First-principles data

When the initial uptake of (2,4-dimethylpentadienyl)(ethylcyclopentadienyl)ruthenium after the inhibitor bis(dimethylamino)dimethylsilane (100 Pa; a layer with a one-molecule gap in each cell wherever it stays, which leaves SiOCH with none) on bare Ru(0001) versus methylated amorphous SiO2 (a model of SiOCH), with 2.8 Si-CH3 and 1.4 OH per nm² (at 10 Pa precursor) is calculated with transition-state theory on rev-vdW-DF2//r2SCAN+rVV10 (no better than guessing on published processes) (remark: this method missed its lab check on sticking probabilities; first steps on ideal surfaces, not a film's selectivity; one patch of a glass that a learned potential made; the limits are for a further step that takes 1 s or no time; the slab may have a lower form; this approach missed its lab check on selectivity; uptake on Ru(0001) may be too high; uptake on SiOCH may be too low), the minimum log10 ratio of the uptake rate on Ru(0001) to that on SiOCH at 150 °C is 11.8 and the upper bound for the uptake rate on Ru(0001) relative to that on SiOCH, as log10, at 150 °C is 13.3.